substitutional Bi on the Ta site in amorphous TaN, averaged over sites; r2SCAN (remark: not checked against measurements; a learned potential made the glass; some hops end in hardly any well; some hops differ from the host atom's; only 1 site gave a value; sites were chosen for an easy hop of the host's atom); E_a(vacancy hop) − E_a(Ta self-hop), from barrier difference minus vacancy binding: -1.75 eV
substitutional Pd on the Ta site in amorphous Ta4N5, averaged over sites; PBEsol on r2SCAN geometries (remark: not checked against measurements; a learned potential made the glass; some hops differ from the host atom's; only 2 sites gave a value; sites were chosen for an easy hop of the host's atom); E_a(vacancy hop) − E_a(Ta self-hop), from barrier difference minus vacancy binding: 0.59 eV
Y on Ta's site in amorphous Ta2N, mean over sites; RPBE on r2SCAN geometries (remark: not checked against measurements; a learned potential made the glass; some hops end in hardly any well; only 1 site gave a value; sites were chosen for an easy hop of the host's atom); E_a(vacancy hop) − E_a(Ta self-hop), from barrier difference minus vacancy binding: -1.38 eV
substitutional Ag on the Ta site in amorphous Ru50Ta50, averaged over sites; r2SCAN (remark: this method missed its lab check; a learned potential made the glass; only 2 sites gave a value; sites were chosen for an easy hop of the host's atom); E_a(vacancy hop) − E_a(Ta self-hop), from barrier difference minus vacancy binding: -0.27 eV